Within GGA-PBE, AsLi3 (P6_3/mmc, No. 194) is found to have a crystal density of 2.47 g/cm³, a ΔE vs. competing phases of -95 meV atom⁻¹ and an E_coh of 2.67 eV per atom. Experimentally, AsLi3 (P63/mmc) has a density of 2.42 g/cm³ (hexagonal, calculated from crystal structure).
Ba2Hg3O7Sr2 (R-3m, No. 166) was studied in r²SCAN, where its crystal density equals 6.47 g/cm³ and its E_coh equals 4.02 eV per atom.
AgAlF6Tl2 (Fm-3m, No. 225) was studied in HSE06, where its V/N equals 15.9 Å³ per atom.
Within r²SCAN, AcGaGdIr3 (R3m, No. 160) is found to have a V/N of 19.2 Å³ per atom.
Within r²SCAN, Ac2BaS4 (I-42d, No. 122) is found to have a V/N of 27.5 Å³ per atom.
PdF4 (Pna21) was studied in r²SCAN, where its K0 equals 37 GPa.
Within r2SCAN+rVV10, AsCu2La2Sb3 (P4mm, No. 99) is found to have a V/N of 23.7 Å³ per atom.
Within r²SCAN, Mg2(PO4)Cl (Pna21) is found to have a formation energy per atom of -2.72 eV per atom.
Within r²SCAN, Au3Mg (Pmmn, No. 59) is found to have a K0 of 126 GPa.
Be2Ge5Ir6V6 (P3m1, No. 156) (ISPIN = 1) was studied in r²SCAN, where its formation energy per atom equals -0.51 eV per atom.
Within r²SCAN, F6K2NaTl (Fm-3m, No. 225) is found to have a V/N of 16.4 Å³ per atom.
Within HSE06, Er4O9Ra3 (R3, No. 146) (remark: 4f levels left out) is found to have a calculated band gap of 4.67 eV.